DFT results

## β-Si3N4(0001) with 6.0 NH2 and 6.0 NH per nm², N atom (in C2H9N2Si; bonded to 2 H and Si) of the adsorbed product of the step N-SiH(NMe2)2* + NH3 → N-SiH(NH2)(NMe2)* + HNMe2 (earlier: SiH(NMe2)3 binds at N-H and loses NMe2 as HNMe2), coverage 0.67 per nm²
HSE06 ΔSCF on r2SCAN+rVV10 geometries results
remark: its lab check passed, but had no case like this; the product may have lower forms
BE(N 1s) relative to E_vac of the surface prior to adsorption (single-line experimental calibration): 402.74 eV
N 1s binding energy shift relative to the substrate peak: 2.31 eV

## SiO2(101) (α-cristobalite, single SiOH: 4.9 nm⁻²), N atom (in C4H13HfN2O; bonded to 2 C and Hf; one of 2 alike) of the adsorbed product of the step O-Hf(C5H5)(NMe2)2* + H2O → O-Hf(NMe2)2(OH)* + CpH (earlier: HfCp(NMe2)3 binds at O-H and loses NMe2 as HNMe2), 0.61 nm⁻² coverage
r2SCAN ΔSCF on r2SCAN+rVV10 geometries results
remark: its lab check passed, but had no case like this; the product may have lower forms
BE(N 1s) relative to E_vac of the surface prior to adsorption (single-line experimental calibration): 403.57 eV